4H-SiC [P63mc], -1.5% biaxial strain in the (0001) plane by CHGNet 0.3.0+D3(BJ) (machine-learned potential) → strain-induced change in total energy 5.739 meV atom⁻¹, half-trace of the in-plane stress tensor (compression negative) -6.100 GPa